TlTeS [P1], +2.25% biaxial strain in the (001) plane
functional: MACE-MPA-0 (machine-learned potential)
volume: 34 Å3/atom

K2PbSTe [P21/m]
functional: GGA-PBEsol
volume: 38 Å3/atom